We ran RPBE on the (0001) surface of CaMg₂Sb₂ [#164] (thickness t = 22.7 Å) (remark: doubtful: it includes the strain energy of another functional's geometry) and found that its surface formation energy is 0.47 J m-2.
When the (11-20) surface of GeC [R-3m] (13.0 Å film) is calculated with LDA (remark: doubtful: it includes the strain energy of another functional's geometry), the surface formation energy is 1.89 J m-2.
Measurements on ZrO2 (tetragonal, P42/nmc) find a mean surface energy of 0.9 J/m² (nanostructure, surface enthalpy, nanocrystalline samples, area from XRD crystallite size, oxide melt solution calorimetry). We ran MACE-MPA-0 (machine-learned potential) on the (100) surface of zirconium oxide [#137] (thickness t = 7.2 Å) and found that its surface formation energy is 0.81 J m-2.
When the (11-20) surface of Ta₂AsP [#187] (thickness t = 10.0 Å) is calculated with AM05 (remark: doubtful: it includes the strain energy of another functional's geometry), the surface formation energy is 2.62 J m-2.
We ran PET-OMat-S (machine-learned potential) on the (010) surface of orthorhombic cesium lead tribromide [#62] (thickness t = 4.5 Å) and found that its surface formation energy is 0.09 J m-2.
When the (110) surface of CsCl-type PtAl (thickness t = 19.7 Å) is calculated with PBE, the surface formation energy is 0.97 J m-2.
When the (11-20) surface of Nb₂CN [#156] (thickness t = 8.2 Å) is calculated with PBE, the surface formation energy is 1.44 J m-2.
In the lab, Ti (P63/mmc) shows a mean surface energy of 1.7 J/m². When the (001) surface of titanium [#225] (thickness t = 6.1 Å) is calculated with PBEsol, the surface formation energy is 1.81 J m-2.
We ran CHGNet 0.3.0+D3(BJ) (machine-learned potential) on the (001) surface of cubic rhodium monosilicide [#198] (thickness t = 9.4 Å) and found that its surface formation energy is 1.28 J m-2.
When the (111) surface of cubic lithium sulphide (thickness t = 6.6 Å) is calculated with PBEsol (remark: doubtful: it includes the strain energy of another functional's geometry), the surface formation energy is 0.39 J m-2.
We ran WC on the (010) surface of TaW [#65] (thickness t = 9.3 Å) (remark: doubtful: it includes the strain energy of another functional's geometry) and found that its surface formation energy is 2.94 J m-2.
We ran PBEsol on the (110) surface of zincblende magnesium selenide (thickness t = 4.2 Å) and found that its surface formation energy is 0.44 J m-2.
When the (100) surface of alpha-zirconium monosilicide (thickness t = 7.0 Å) is calculated with PET-OMAD-S (machine-learned potential), the surface formation energy is 2.39 J m-2.
We ran PBE on the (11-20) surface of MgZn3O4 [R-3m] (6.1 Å film) and found that its surface formation energy is 1.45 J m-2.
We ran LAK on the (001) surface of GeO2 [I41/amd] (11.4 Å film) (remark: doubtful: it includes the strain energy of another functional's geometry) and found that its surface formation energy is 1.90 J m-2.
We ran PW91 on the (100) surface of HfNbO4 [Pmmn] (5.4 Å film) (remark: doubtful: it includes the strain energy of another functional's geometry) and found that its surface formation energy is 1.28 J m-2.
When the (10-10) surface of wurtzite cadmium(II) telluride (thickness t = 8.1 Å) is calculated with MACE-MPA-0+D3(BJ) (machine-learned potential), the surface formation energy is 0.29 J m-2.
We ran PBEsol+D3(BJ) on the (110) surface of chalcopyrite MgSnAs₂ (thickness t = 6.5 Å) (remark: doubtful: it includes the strain energy of another functional's geometry) and found that its surface formation energy is 0.87 J m-2.
When the (10-10) surface of Pt2Al3 [P-3m1] (10.9 Å film) is calculated with r2SCAN+D3(BJ)-ATM, the surface formation energy is 2.28 J m-2.
When the (100) surface of GaAlWO₆ [#113] (thickness t = 4.6 Å) is calculated with PBE, the surface formation energy is 0.88 J m-2.
We ran PET-MAD-S 1.6 (machine-learned potential) on the (100) surface of Ti2WSi6 [C2/m] (8.1 Å film) and found that its surface formation energy is 1.60 J m-2.
When the (010) surface of GaAl₂P₂As [#44] (thickness t = 11.8 Å) is calculated with PET-MAD-S 1.6 (machine-learned potential), the surface formation energy is 1.03 J m-2.
When the (001) surface of silver diphosphide [#14] (thickness t = 14.2 Å) is calculated with PBE (remark: doubtful: it includes the strain energy of another functional's geometry), the surface formation energy is 0.96 J m-2.
We ran PBE on the (11-20) surface of SrZrO₂ [#160] (thickness t = 3.6 Å) (remark: doubtful: it includes the strain energy of another functional's geometry) and found that its surface formation energy is 0.59 J m-2.